First-principles data

S at the Σ5 (310)[001] symmetric tilt grain boundary in fcc Rh, interstitial, 4.38 solute atoms per nm²
functional: r2SCAN
remark: the solute changed the boundary's structure
minimum S–Rh separation: 2.27 Å
Bader charge of the S solute: -0.37 e
expansion normal to the boundary relative to the clean boundary: 0.37 Å